Task: estimate the HISS result for the (0001) surface plane of ZrCu3 [P6_3/mmc] (slab thickness = 4.2 Å) (remark: doubtful: it includes the strain energy of another functional's geometry).
Answer: specific surface energy 1.70 J/m²

Task: estimate the DFT-LDA result for the (11-20) surface plane of RbLiPbCl6 [P312] (slab thickness = 6.6 Å) (remark: doubtful: it includes the strain energy of another functional's geometry).
Answer: specific surface energy 0.20 J/m²